First-principles data

Compound	Case	Theory	Remark	Segregation energy from its most stable site in bulk Ru (negative if bound) (most stable site) [eV]
H at a (11-23)[1-100] STGB in hcp Ru	number of solute atoms per unit GB area = 1.21 nm⁻²	r2SCAN	this method missed its lab check	-0.21